Simulation summary

InAl2GaAsSb3 in Pm | PET-MAD-S 1.6 (machine-learned potential) | volume per atom: 29 Å3/atom
elpasolite Rb2KGaF6 in Fm-3m | DFT-r2SCAN | volume per atom: 17 Å3/atom
BiCa2MgSb in No. 36 | DFT-r2SCAN | volume per atom: 31 Å3/atom
Cd4S3SeTe2Zn2 in No. 5 | DFT-HSE06 | volume per atom: 27 Å3/atom